Compound  Symmetry  Case  Theory  Remark  Defect formation energy [eV]
YCoSi  P4/nmm  neutral Si-on-Co antisite, 24-atom cell, from the pure elements  LDA  doubtful: it includes the strain energy of another functional's geometry  0.95
TaW2S6  Cm  neutral vacancy on the S sublattice (site 4 of 6), 27-atom cell, from the pure elements  r2SCAN+D3(BJ)-ATM  -  3.50
Cd3STe2  P3m1  neutral vacancy on the Cd sublattice (site 5 of 6), 48-atom cell, from the pure elements  vdW-DF2  doubtful: it includes the strain energy of another functional's geometry  1.13
La2Pd4Zn3In  P-4m2  neutral Pd vacancy (site 2 of 3), 30-atom cell, from the pure elements  HSE06  doubtful: it includes the strain energy of another functional's geometry  1.29
MgZr4Cu  P4/mmm  neutral Zr-on-Cu antisite, 24-atom cell, from the pure elements  r2SCAN-L  doubtful: it includes the strain energy of another functional's geometry  1.68
Pt5Cu3  P1  neutral Pt-on-Cu antisite (site 1 of 3), 24-atom cell, Cu-rich  PET-MAD-S 1.6 (machine-learned potential)  -  0.43
Sc2Co3Pt  P63/mmc  neutral vacancy on the Sc sublattice, 36-atom cell, from the pure elements  GGA-PBEsol  -  3.07
InGa2TeSe2  P3m1  neutral vacancy on the Ga sublattice (next to 1 In and 3 Se), 48-atom cell, from the pure elements  MACE-MPA-0+D3(BJ) (machine-learned potential)  -  1.67